monoclinic Zr2VS4Se2 (space group Cm) was studied in rev-vdW-DF2, where its density of states within about 0.2 eV of the Fermi level equals 0.472 states/eV per atom, its spin polarisation near the Fermi level equals 88.38 % and its largest spin moment on one atom equals 1.057 μB.
Within SCAN, tetragonal Ti2FeCo (space group P4/mmm) is found to have a density of states within about 0.2 eV of the Fermi level of 0.523 states/eV per atom, a mean Fermi velocity of 4.013 10⁵ m/s, a spin polarisation near the Fermi level of 57.17 % and a largest spin moment on one atom of 1.233 μB.
tetragonal TiNb2Mn3 (space group P4/mmm) was studied in DFT (PBEsol) (remark: doubtful: the average over energy may be far from the value at the Fermi level itself, and can even change the other way), where its density of states within about 0.2 eV of the Fermi level equals 0.760 states/eV per atom.
cubic Pt7Ni (space group Fm-3m) (uniaxial ε_[111] = -3%, ε_⊥ = 0) was studied in HSE06 hybrid DFT, where its density of states within about 0.2 eV of the Fermi level equals 0.559 states/eV per atom, its spin polarisation near the Fermi level equals -3.83 % and its largest spin moment on one atom equals 1.506 μB.
Within r2SCAN meta-GGA, tetragonal LaO2 (space group I41/amd) (remark: doubtful: a missing or small moment may come from starting with too little spin, or none) is found to have a density of states within about 0.2 eV of the Fermi level of 1.433 states/eV per atom and an energy relative to the C2/m structure of 566.4 meV/atom.
Within DFT-LDA, Ti4CoPd (space group P4/mmm) is found to have a density of states within about 0.2 eV of the Fermi level of 0.908 states/eV per atom, a largest spin moment on one atom of 0.000 μB and a spin polarisation near the Fermi level of 0.01 %.
orthorhombic ReFe2Si3 (space group Cmmm) (lattice parameters set to MnFe2Si3 values) was studied in DFT (PBEsol), where its density of states within about 0.2 eV of the Fermi level equals 0.934 states/eV per atom, its spin polarisation near the Fermi level equals -5.93 %, its largest spin moment on one atom equals 1.128 μB, its magnetocrystalline anisotropy (positive for an easy axis) equals -0.642 meV/atom, its magnetocrystalline anisotropy per volume (positive for an easy axis) equals -7.980 MJ/m³ and its orbital moment of the most magnetic element equals 0.013 μB.
Zr3TiHf2Ge4 (space group Amm2) was studied in r²SCAN+rVV10, where its density of states within about 0.2 eV of the Fermi level equals 0.726 states/eV per atom.
Within r2SCAN meta-GGA, tetragonal NbPbAs (space group P4/nmm) is found to have a density of states within about 0.2 eV of the Fermi level of 0.469 states/eV per atom.
Within DFT (PBEsol), monoclinic MnFe6 (space group C2/m) (uniaxially strained by +3% along [010]) (remark: not the ground state; doubtful) is found to have a density of states within about 0.2 eV of the Fermi level of 1.534 states/eV per atom, a spin polarisation near the Fermi level of -2.92 %, a largest spin moment on one atom of 1.247 μB, an energy relative to the unstrained cell of 12.02 meV/atom and a uniaxial stress, positive in tension of 10.28 GPa.
Within HSE06 hybrid DFT, tetragonal ScAuIn5 (space group P4/mmm) is found to have a density of states within about 0.2 eV of the Fermi level of 0.318 states/eV per atom.
Within r2SCAN meta-GGA, TaPd6Zn (space group P4/mmm) (at 3 GPa) is found to have a density of states within about 0.2 eV of the Fermi level of 0.357 states/eV per atom.
Within HSE06+D3(BJ), monoclinic TaPtS2Se2 (space group Pm) is found to have a density of states within about 0.2 eV of the Fermi level of 0.379 states/eV per atom.
orthorhombic Mn3Co5 (space group Pmm2) (under biaxial strain of +3% in the (001) plane) was studied in DFT (PBEsol), where its density of states within about 0.2 eV of the Fermi level equals 1.324 states/eV per atom, its spin polarisation near the Fermi level equals 8.21 %, its largest spin moment on one atom equals 1.240 μB and its mean in-plane stress, positive in tension equals 14.96 GPa.
hexagonal YPdGa (space group P-62m) (under biaxial strain of -0.8% in the (0001) plane) was studied in DFT (PBEsol) (remark: doubtful), where its density of states within about 0.2 eV of the Fermi level equals 0.672 states/eV per atom.
Within OFR2, monoclinic Ge2TeSe6 (space group C2/m) is found to have a density of states within about 0.2 eV of the Fermi level of 0.154 states/eV per atom.